First-principles data

At the harmonic transition-state theory on RPBE//rev-vdW-DF2 level, adsorbed HI + adsorbed O → adsorbed OH + adsorbed I over Rh(111) shows a common logarithm of the rate constant of the back reaction in s⁻¹ per site, at 300 °C and unit coverages of -0.4. At the harmonic transition-state theory on optB88-vdW//rev-vdW-DF2 level, SiCl2I* → SiCl2* + I* on C49 TiSi2(021) (Si-terminated, a < c < b setting) (remark: the same calculation in rev-vdW-DF2 missed its lab check on barriers) shows a common logarithm of the rate constant of the back reaction in s⁻¹ per site, at 300 °C and unit coverages of 3.7. According to harmonic transition-state theory on RPBE//rev-vdW-DF2, MoOBr4(ads) → MoBr4(ads) + O(ads) on Si-terminated tetragonal MoSi2(112) (remark: a lower path, on which other bonds change too, may exist; only an estimate, as no saddle converged) has a common logarithm of the rate constant of the back reaction in s⁻¹ per site, at 300 °C and unit coverages of 6.0 and a log10 of the reactive sticking coefficient at 300 °C of 0.0. According to harmonic transition-state theory on rev-vdW-DF2, the elementary reaction chain-C6* → CCCC* + C2* on NiSi(111) (Ni/Si termination) (chain-C6: a chain of bare carbon atoms) (remark: this method missed its lab check on barriers; the saddle has no imaginary mode on a rigid slab; the barrier may be too low, as DFT didn't follow the whole path) has a common logarithm of the rate constant of the back reaction in s⁻¹ per site, at 300 °C and unit coverages of -1.0. At the harmonic transition-state theory on RPBE//rev-vdW-DF2 level, the reaction Mo((CH3)3CN)N* → MoN* + (CH3)3CN* on Mo/N-terminated β-Mo2N(001) shows a common logarithm of the rate constant of the back reaction in s⁻¹ per site, at 300 °C and unit coverages of 7.7. According to harmonic transition-state theory on rev-vdW-DF2, the reaction Al(CH3CH(CH2)CH3)2(CH2CHCH2)* → Al(CH3CH(CH2)CH3)(CH2CHCH2)* + CH3CH(CH2)CH3* on Al/Co-terminated CoAl(110) (remark: this method missed its lab check on barriers) has a common logarithm of the rate constant of the back reaction in s⁻¹ per site, at 300 °C and unit coverages of 5.9 and a log10 of the reactive sticking coefficient at 300 °C of 0.0. At the harmonic transition-state theory on r2SCAN+rVV10//rev-vdW-DF2 level, dissociation of adsorbed SiH into H* and Si* on Mo(110) at a Si precoverage of 14.3 nm⁻² (in-plane cell area 1.12 nm²) (remark: the same calculation in rev-vdW-DF2 missed its lab check on clean surfaces' barriers; the surface itself rearranges; the layer rearranges into a higher form than its reference, and a lower one may exist) shows a common logarithm of the rate constant of the back reaction in s⁻¹ per site, at 300 °C and unit coverages of 7.1. According to harmonic transition-state theory on r2SCAN+rVV10//rev-vdW-DF2, SiCl3N(C(CH3)(NCH3))(CH3)* → Me-amd* + SiCl3* on the Si-terminated NiSi2(111) surface (Me-amd: N,N'-dimethylacetamidinate) (remark: the same calculation in rev-vdW-DF2 missed its lab check on barriers; only an estimate, as no saddle converged) has a common logarithm of the rate constant of the back reaction in s⁻¹ per site, at 300 °C and unit coverages of -7.2 and a log10 of the reactive sticking coefficient at 300 °C of -9.8. At the harmonic transition-state theory on optB88-vdW//rev-vdW-DF2 level, the reaction TiCpCl3* + AlCl2* → TiCpCl2* + AlCl3* on Al-terminated γ-TiAl(110) (remark: the same calculation in rev-vdW-DF2 missed its lab check on barriers; the program warned about an electronic state; the saddle is only one stage's, and another may be higher; DFT didn't follow the whole path) shows a common logarithm of the rate constant of the back reaction in s⁻¹ per site, at 300 °C and unit coverages of 4.6. At the harmonic transition-state theory on RPBE//rev-vdW-DF2 level, the reaction SiH3Br* → SiH3* + Br* on Si-terminated TaSi2(10-12) (remark: it probably has a faster way to split) shows a common logarithm of the rate constant of the back reaction in s⁻¹ per site, at 300 °C and unit coverages of 0.9 and a log10 of the reactive sticking coefficient at 300 °C of -9.9. At the harmonic transition-state theory on r2SCAN+rVV10//rev-vdW-DF2 level, the surface reaction Si2H6_ads → SiH3SiH2_ads + H_ads on Ru(0001) with 5.9 × 10¹⁴ cm⁻² of preadsorbed O (in-plane cell area 1.02 nm²) (remark: the same calculation in rev-vdW-DF2 missed its lab check on clean surfaces' barriers; an adsorbate has partly split) shows a common logarithm of the rate constant of the back reaction in s⁻¹ per site, at 300 °C and unit coverages of 12.7. At the harmonic transition-state theory on optB88-vdW//rev-vdW-DF2 level, the reaction of adsorbed Ta(CH3)3(NH2)Cl2 with adsorbed H to form adsorbed Ta(CH3)2(NH2)Cl2 and CH4 on the N-terminated (10-11) surface of ε-TaN (remark: the same calculation in rev-vdW-DF2 missed its lab check on barriers; the barrier may be far too high, as the path may not begin at the reactant's lowest pose; the path may not begin at the reactant's pose) shows a common logarithm of the rate constant of the back reaction in s⁻¹ per site, at 300 °C and unit coverages of -16.0. At the harmonic transition-state theory on rev-vdW-DF2 level, the step in which adsorbed AlH3Br and adsorbed TiBr3 react to give adsorbed TiHBr3 and adsorbed AlH2Br on Al-terminated Al3Ti(110) (remark: this method missed its lab check on barriers; no saddle was found on the path) shows a common logarithm of the rate constant of the back reaction in s⁻¹ per site, at 300 °C and unit coverages of 8.1. According to harmonic transition-state theory on optB88-vdW//rev-vdW-DF2, the reaction Al(CH3)* + H* → Al* + CH4* on Al-terminated θ-CuAl2(001) (remark: the same calculation in rev-vdW-DF2 missed its lab check on barriers) has a common logarithm of the rate constant of the back reaction in s⁻¹ per site, at 300 °C and unit coverages of -4.4. According to harmonic transition-state theory on rev-vdW-DF2, the surface reaction SiH2N(CH3)2_ads → SiHN(CH3)2_ads + H_ads on single-crystal W(110) (remark: this method missed its lab check on barriers) has a common logarithm of the rate constant of the back reaction in s⁻¹ per site, at 300 °C and unit coverages of 10.0. According to harmonic transition-state theory on optB88-vdW//rev-vdW-DF2, SiI3OC(CH3)(CHC(CH3)(O))* → acac* + SiI3* on the Si-terminated CoSi2(111) surface (acac: acetylacetonate) (remark: the same calculation in rev-vdW-DF2 missed its lab check on barriers; only an estimate, as no saddle converged) has a common logarithm of the rate constant of the back reaction in s⁻¹ per site, at 300 °C and unit coverages of -0.1 and a log10 of the reactive sticking coefficient at 300 °C of -0.2.